Calculated properties

| crystal | symmetry | system | method | remark | result |
|---|---|---|---|---|---|
| Q³ α-cristobalite SiO2(101) surface (4.9 SiOH nm⁻²) | - | band of the O-H stretch of weakly hydrogen-bonded OH bonded to Hf and Si (one mode per cell) at the reacting site after the step O-HfBr3* + NH3 → O-HfBr2(NH2)* + HBr (earlier: HfBr4 binds at O-H and loses Br as HBr), 1.6 nm² cell | HSE06-D3(BJ) | such values missed their lab check in r2SCAN+rVV10; the product may have lower forms | harm. freq. 3735 cm⁻¹ |
| amorphous InGaZnO4 with a surface OH density of 6.9 nm⁻² | - | band of the bend of OH bonded to In and Zr (the higher in wavenumber of 2 such; one mode per cell) at the reacting site before the step O-ZrCl3* + H2O → O-ZrCl2(OH)* + HCl (earlier: ZrCl4 binds at O-H and loses Cl as HCl), 1.2 nm² cell | r2SCAN+rVV10 | such values missed their lab check in r2SCAN+rVV10; one small patch, and a learned potential made the glass; other bonds also changed, which the equation doesn't show | harm. freq. 1219 cm⁻¹; ν̃_harm with H replaced by ²H 876 cm⁻¹ |
| wurtzite ZnO | P63mc | Al on Zn's site next to Mg on Zn's site, charge +1, Cs symmetry, local vibrational mode: the 2nd highest of 9 | HSE06 at r2SCAN's lattice | its lab check passed, but had no case like this | harm. freq. 698 cm⁻¹ |
| hydroxylated m-HfO2(-111) with 2.3 terminal and 2.3 bridging OH groups per nm² | - | band of the C-H stretch of CH2 bonded to C and Ga (mixed with the C-H stretch of CH3 bonded to C; the higher in wavenumber of 2 such; one mode per cell) at the reacting site after the step O-H* + GaEt3 → O-GaEt2* + C2H6, 1.3 nm² cell | DFT (PBEsol) | such values missed their lab check in r2SCAN+rVV10; the product may have lower forms | harm. freq. 2962 cm⁻¹ |
| β-phase Si3N4 (0001) surface with areal densities of 6.0 NH2/nm² and 6.0 NH/nm² | - | band of the wag of NH2 bonded to Hf and Si (mixed with the twist of NH2 bonded to Hf and Si; the higher in wavenumber of 2 such; one mode per cell) at the reacting site after the step N-HfCl2(NH2)* + NH3 → N-HfCl(NH2)2* + HCl (earlier: HfCl4 binds at N-H and loses Cl as HCl, then NH3 replaces the grafted group's Cl with NH2, releasing HCl), 1.5 nm² cell | rev-vdW-DF2 | such values missed their lab check in r2SCAN+rVV10; the product may have lower forms | harm. freq. 957 cm⁻¹ |
| 2H-WS2 | P63/mmc | Mo on W's site next to interstitial H, 2H polytype, at the measured lattice, charge +1, Cs symmetry, local vibrational mode: the 3rd highest of 5 | hybrid DFT (HSE06) | - | harm. freq. 717 cm⁻¹ |
| clean Si(001)-2×1 | - | band of the symmetric Si-H stretch of SiH2 bonded to Cl and Ge (one mode per cell) at the reacting site after the step SiH3Cl(g) → SiH2Cl* + H* (at neighbouring atoms of two dimers in one row (bare Si and bare Ge)), 2.4 nm² cell | r2SCAN+rVV10 | the product may have lower forms | harm. freq. 2212 cm⁻¹; anharmonic frequency (Morse estimate) 2132 cm⁻¹; ν̃_harm with H replaced by ²H 1582 cm⁻¹ |
| hexagonal GaN | - | scandium-boron pair (Sc(Ga)–B(Ga)), charge 0, Cs symmetry, local vibrational mode: the highest of 6 | HSE06 at r2SCAN's lattice | - | harm. freq. 806 cm⁻¹ |
| surface-hydroxylated α-Al2O3(0001) with both non-bridging (5.1 nm⁻²) and bridging (5.1 nm⁻²) OH | - | band of the bend of OH bonded to Al (one mode per cell), 1.4 nm² cell | r2SCAN+rVV10 | such values missed their lab check in r2SCAN+rVV10 | harm. freq. 665 cm⁻¹ |
| wurtzite AlN | P63mc | B on Al's site next to Si on Al's site, charge 0, C1 symmetry, local vibrational mode: the 2nd highest of 3, mostly of atoms other than the defect's B and Si, in a phonon gap | PBEsol at r2SCAN's lattice | its lab check passed, but had no case like this | harm. freq. 596 cm⁻¹ |
| bare W(110) | - | band of the antisymmetric C-H stretch of CH3 bonded to C (the lower in wavenumber of 2 such; 2 modes per cell) at the reacting site after the step Ru(dmbd)(CO)3 → Ru(dmbd)(CO)2* + CO* (dmbd = 2,3-dimethylbutadiene), 1.1 nm² cell | rev-vdW-DF2 | such values missed their lab check in r2SCAN+rVV10; the product may have lower forms | intensity-weighted harmonic frequency ΣI_iω_i/ΣI_i 2960 cm⁻¹ |
| cubic In2O3 | - | oxygen-titanium pair (O(i)–Ti(In)), charge -1, C1 symmetry, local vibrational mode: the highest of 4 | DFT (r2SCAN) | its lab check passed, but had no case like this | harm. freq. 810 cm⁻¹; harmonic LVM frequency with the defect's ¹⁶O replaced by ¹⁸O 785 cm⁻¹; localized-mode frequency in the harmonic approximation with an O at 2.44 Å from the defect's O labeled as ¹⁸O rather than ¹⁶O 804 cm⁻¹ |